We ran DFT-PBEsol on a (001) surface slab of CuBiO3 (thickness t ≈ 13 Å (ordered-cell indices)) and found that its theoretical energy band gap is 0.43 eV.
When a (100) surface slab of Ca2MgPt2 (thickness ≈ 9 Å, Cd substituted for the outermost Ca) is calculated with DFT-r2SCAN, the theoretical energy band gap is 0.00 eV.
When trigonal FeCo3Ni8 [P-31m, No. 162] is calculated with MEAM (force field), the elastic modulus C44 is 78.39 GPa, the ν (Hill average) is 0.305, the aggregate compressional wave velocity VP is 6.051 km s⁻¹, the polycrystalline transverse sound velocity is 3.204 km s⁻¹ and the Debye temperature derived from elastic moduli is 478.1 K.
We ran vdW-DF2 on the (11-20) surface of trigonal SrAl2H2 [P-3m1, No. 164] (11.3 Å thin film) and found that its theoretical energy band gap is 0.00 eV.
When monoclinic Zr2Sn3PtSe6Te6 [Cm, No. 8] is calculated with rVV10, the heat of formation is -0.47 eV atom⁻¹.
When InAl2PSb2 [Imm2] is calculated with DFT-HSE06, the theoretical energy band gap is 1.57 eV.
When neutral Au on the Ca site (Au_Ca) (next to 2 Au and 14 Zn) in monoclinic Ca3Au2Zn9 [C2/m, No. 12] (28-atom simulation cell, with respect to the elemental phases) is calculated with MACE-MPA-0 (machine-learned potential), the formation energy is 1.48 eV.
When the neutral Mo self-interstitial (Mo_i) in trigonal MoAs (molybdenum monoarsenide) [P3m1, No. 156] (36-atom supercell) is calculated with DFT-r2SCAN, the near-Fermi-level density of states (DOS, window half-width ≈ 0.4 eV) is 0.466 states/eV per atom.